Simulation summary

Calculations on InSb3Se6 in P21/m, No. 11 with r²SCAN+rVV10 yield a cell volume per atom of 28 Å³/atom.

With r²SCAN+rVV10, we obtain for CaB4O6F2 in P-1, No. 2 a cell volume per atom of 11 Å³/atom.

With r2SCAN meta-GGA, we obtain for Ba3SrCa2Mo2O12 in P-4m2 a magnetic moment per atom of 0.0 μB/atom.

Calculations on kappa-phase Mo4Zr9O3 with r2SCAN meta-GGA yield a cell volume per atom of 17 Å³/atom.

With r²SCAN+U, we obtain for CuV6O15 in P1 a cell volume per atom of 12 Å³/atom.

With r²SCAN+rVV10, we obtain for MnC4N4H20Te2 in P-1 a crystal density of 2.38 g/cc, an energy above the convex hull of competing phases of 59 meV/atom and an energy of cohesion of 3.65 eV/atom.

Calculations on MnNi6Al in Fm-3m with r2SCAN meta-GGA yield a cell volume per atom of 11 Å³/atom.

Calculations on MgSrBaTeO6 in F-43m, No. 216 with r2SCAN meta-GGA yield a magnetic moment per atom of 0.0 μB/atom.

With r2SCAN meta-GGA, we obtain for Sr2GeO4 in P-3m1, No. 164 a ΔH_f of -2.6 eV/atom.

With r²SCAN+U, we obtain for Mn3P4O14 in P21/c, No. 14 a maximum magnetic moment on an individual atom of 4.12 Bohr magnetons, a magnetization of 0.59 T and a min(E_non-FM) − E_FM of 2 meV per magnetic atom.

With r²SCAN+rVV10, we obtain for AgSbTe in C2/m, No. 12 a crystal density of 7.07 g/cc, an energy above the convex hull of competing phases of 50 meV/atom, an energy of cohesion of 2.83 eV/atom and a DOS at the Fermi level of 0.22 per eV per atom.

Calculations on Li3P11 in R3 with r²SCAN+rVV10 yield a cell volume per atom of 23 Å³/atom.